First-principles data

At the PBEsol level, Sc2RuNi [No. 225] (remark: without LO-TO splitting) shows a maximum zone-center phonon frequency (no LO-TO splitting) of 272 cm-1.

According to r2SCAN, VSb2 [No. 140] (-2% (110) biaxial strain) (remark: without LO-TO splitting) has a maximum zone-center phonon frequency (no LO-TO splitting) of 266 cm-1.

At the r2SCAN level, Hg3STe2 [P3m1] (remark: without LO-TO splitting) shows a maximum zone-center phonon frequency (no LO-TO splitting) of 237 cm-1.

At the PET-OMAD-S (machine-learned potential) level, BeAg2PbTe3Se [P1] (remark: without LO-TO splitting) shows a maximum zone-center phonon frequency (no LO-TO splitting) of 469 cm-1.